Calculated properties

r2SCAN meta-GGA predicts that HfNb2C2 in Immm has a bulk resistivity times mean free path along the axis where the product is largest of 43.1 ×10⁻¹⁶ Ω m². r2SCAN meta-GGA predicts that Zr3Pt in Cmcm has a bulk resistivity times mean free path along the axis where the product is largest of 24.8 ×10⁻¹⁶ Ω m². r2SCAN meta-GGA gives Pd4PtCu7 in P-3m1 a bulk resistivity times mean free path along the axis where the product is largest of 17.5 ×10⁻¹⁶ Ω m². r2SCAN meta-GGA predicts that Y6P3TeS2 in C2/m has a bulk resistivity times mean free path along the axis where the product is largest of 29.0 ×10⁻¹⁶ Ω m². r2SCAN meta-GGA predicts that Ca3Ir2Ga4 in C2/m has a bulk resistivity times mean free path along the axis where the product is largest of 54.5 ×10⁻¹⁶ Ω m². r2SCAN meta-GGA gives Cu3Se2S in Cc a bulk resistivity times mean free path along the axis where the product is largest of 10.4 ×10⁻¹⁶ Ω m². r2SCAN meta-GGA predicts that Ni6Ga8Si in R-3 has a bulk resistivity times mean free path along the axis where the product is largest of 19.2 ×10⁻¹⁶ Ω m². r2SCAN meta-GGA predicts that La5Pd in Cmmm has a bulk resistivity times mean free path along the axis where the product is largest of 19.7 ×10⁻¹⁶ Ω m². r2SCAN meta-GGA gives LaAuSn in P63/mmc a bulk resistivity times mean free path along the axis where the product is largest of 227 ×10⁻¹⁶ Ω m². r2SCAN meta-GGA predicts that La2Pt8Ge in Amm2 has a bulk resistivity times mean free path along the axis where the product is largest of 26.4 ×10⁻¹⁶ Ω m². r2SCAN meta-GGA predicts that Sc6IrPd5 in Cmmm has a bulk resistivity times mean free path along the axis where the product is largest of 10.7 ×10⁻¹⁶ Ω m². r2SCAN meta-GGA predicts that La2Pd3ZnSn4 in P-4m2 has a bulk resistivity times mean free path along the axis where the product is largest of 30.5 ×10⁻¹⁶ Ω m². r2SCAN meta-GGA predicts that Au3Ga2Sn in Pmma has a bulk resistivity times mean free path along the axis where the product is largest of 22.6 ×10⁻¹⁶ Ω m². r2SCAN meta-GGA gives Cu4Zn2Ga3 in C2/m a bulk resistivity times mean free path along the axis where the product is largest of 13.6 ×10⁻¹⁶ Ω m². r2SCAN meta-GGA predicts that LaRh6P4 in P-6m2 has a bulk resistivity times mean free path along the axis where the product is largest of 25.4 ×10⁻¹⁶ Ω m². r2SCAN meta-GGA gives Nb2VRu in P4/mmm a bulk resistivity times mean free path along the axis where the product is largest of 14.4 ×10⁻¹⁶ Ω m². r2SCAN meta-GGA predicts that Sr2CdTcO6 in P-1 has a bulk resistivity times mean free path along the axis where the product is largest of 584 ×10⁻¹⁶ Ω m² and a degree of transport spin polarisation of 100 %. r2SCAN meta-GGA gives Pd8Sn2Sb in Immm a bulk resistivity times mean free path along the axis where the product is largest of 18.1 ×10⁻¹⁶ Ω m². r2SCAN meta-GGA predicts that ordered Hf0.5Zr1.5S3 in C2/m has a bulk resistivity times mean free path along the axis where the product is largest of 24.9 ×10⁻¹⁶ Ω m². r2SCAN meta-GGA gives Ce5Ir4 in Pnma a bulk resistivity times mean free path along the axis where the product is largest of 37.8 ×10⁻¹⁶ Ω m² and a degree of transport spin polarisation of -33 %. r2SCAN meta-GGA predicts that CrRh2Ir in Ama2 has a bulk resistivity times mean free path along the axis where the product is largest of 14.9 ×10⁻¹⁶ Ω m². r2SCAN meta-GGA predicts that UCo5 in R-3m has a bulk resistivity times mean free path along the axis where the product is largest of 34.2 ×10⁻¹⁶ Ω m² and a degree of transport spin polarisation of 58 %. r2SCAN meta-GGA predicts that La12SnSi5 in Immm has a bulk resistivity times mean free path along the axis where the product is largest of 72.0 ×10⁻¹⁶ Ω m². r2SCAN meta-GGA gives Nb2InB in R-3m a bulk resistivity times mean free path along the axis where the product is largest of 36.0 ×10⁻¹⁶ Ω m².